Calculated properties

With GW (G0W0 from r²SCAN), we obtain for BaCa2(AsO4)2 (space group R-3) a calculated bandgap of 7.06 eV.